HfO2 (polar orthorhombic Pca2₁) doped with Mg on 6.25% of the cation sublattice and charge-balanced by vacancies on 3.12% of O sites, (001) film, -2% biaxial strain, Hf30Mg2O62 SQS cell, single domain, axis 1 = long axis, axis 3 ∥ P (fluorite reference) by r²SCAN+rVV10 (remark: not checked against measurements) => piezoelectric stress constant e33 -0.12 C/m², piezoelectric stress constant e31 0.28 C/m², piezoelectric stress constant e32 -1.19 C/m², piezoelectric stress constant e15 0.32 C/m², piezoelectric stress constant e24 1.00 C/m²
polar orthorhombic (Pca21) HfO2 with Ca on 6.25% of the cation sites and Ta on 12.5% of the cation sites, at zero stress, single quasirandom Hf26Ta4Ca2O64 supercell without domain walls, tensor axes: 1 long axis, 3 along P (P = 0 in fluorite) by DFT-HSE06 (remark: not checked against measurements) => piezoelectric stress constant e33 -1.27 C/m², piezoelectric stress constant e31 -2.17 C/m², piezoelectric stress constant e32 -1.46 C/m², piezoelectric stress constant e15 -0.25 C/m², piezoelectric stress constant e24 0.78 C/m²
polar Pca2₁ phase of HfO2 with 6.25 cat.% Al and H on 3.12% of anion sites, at zero stress, single quasirandom Hf30Al2O62H2 supercell without domain walls, tensor axes: 1 long axis, 3 along P (P = 0 in fluorite) by DFT-PBEsol (remark: not checked against measurements) => piezoelectric stress constant e33 -1.65 C/m², piezoelectric stress constant e31 -1.76 C/m², piezoelectric stress constant e32 -1.53 C/m², piezoelectric stress constant e15 -0.31 C/m², piezoelectric stress constant e24 0.66 C/m²
Mg-doped, O-deficient Pca2_1 HfO2 with Mg on 3.12% of cation sites and O vacancies on 1.56% (charge-compensating) plus 1.56% (uncompensated) of the O sites, at zero stress, single quasirandom Hf31MgO62 supercell without domain walls, tensor axes: 1 long axis, 3 along P (P = 0 in fluorite) by DFT-HSE06 (remark: not checked against measurements) => piezoelectric stress constant e33 -1.24 C/m², piezoelectric stress constant e31 -1.63 C/m², piezoelectric stress constant e32 -1.29 C/m², piezoelectric stress constant e15 -0.28 C/m², piezoelectric stress constant e24 0.55 C/m²
polar orthorhombic (Pca21) HfO2 with Al on 12.5% of the cation sites and Mo on 6.25% of the cation sites, at zero stress, single quasirandom Hf26Al4Mo2O64 supercell without domain walls, tensor axes: 1 long axis, 3 along P (P = 0 in fluorite) by DFT (LDA) (remark: not checked against measurements) => piezoelectric stress constant e33 -2.07 C/m², piezoelectric stress constant e31 -2.74 C/m², piezoelectric stress constant e32 -2.03 C/m², piezoelectric stress constant e15 -0.52 C/m², piezoelectric stress constant e24 0.60 C/m²
wurtzite GaN with Be on 4.17% of the cation sites and Ge on 4.17% of the cation sites, stress-free, one quasi-random Ga44Be2Ge2N48 cell, single domain by DFT-r2SCAN (remark: not checked against measurements) => piezoelectric stress constant e33 0.68 C/m², piezoelectric stress constant e31 -0.38 C/m², piezoelectric stress constant e15 -0.26 C/m², thin-film piezoelectric stress constant e31,f (clamped) -0.54 C/m²
wurtzite ZnO with Ca on 25% of the cation sites, (0001) film at +2% biaxial strain, one quasi-random Zn36Ca12O48 cell, single domain by DFT-PBEsol (remark: not checked against measurements) => piezoelectric stress constant e33 1.94 C/m², piezoelectric stress constant e31 -0.49 C/m², piezoelectric stress constant e15 -0.33 C/m², thin-film piezoelectric stress constant e31,f (clamped) -1.95 C/m²
polar orthorhombic (Pca21) Hf0.5Zr0.5O2 with Al on 6.25% of the cation sites, Ti on 3.12% of the cation sites and compensating vacancies on 1.56% of the O sites, stress-free, one quasi-random Zr15Hf14Al2TiO63 cell, single domain, axis 1 the long one and 3 along the polarization as counted from fluorite by r²SCAN+rVV10 (remark: not checked against measurements) => piezoelectric stress constant e33 -1.68 C/m², piezoelectric stress constant e31 -2.22 C/m², piezoelectric stress constant e32 -1.76 C/m², piezoelectric stress constant e15 -0.35 C/m², piezoelectric stress constant e24 0.86 C/m²